First-principles data

Compound; Symmetry; Case; Functional; Result
AlICl4; #15; -; rev-vdW-DF2; E_compound − E_competing phases 36 meV/atom
B2 CuZr; -; wavelength: 633, thickness: 10; PBE; "b* 14; C* 14; total solar absorptance of a smooth, flat surface 40 %; daylight transmission through a film of thickness 10 nm 35 %; photon-energy span of the hyperbolic band 0.00 eV"
Rh2CaSi2; #139; -; phonons alone in PBEsol, at 300 K; electron λ_mfp(300 K) 15.3 nm
alpha-NaFeO2-type HfSrN2; #166; -; r2SCAN; "highest hole effective mass in any crystal direction 1.10 m0; splitting between the top two valence bands at the VBM 0.00 eV; minimum vertical separation between the two lowest conduction bands near the CBM 4.58 eV; closest approach in energy of the top valence band to the next lower band around the VBM 0.00 eV"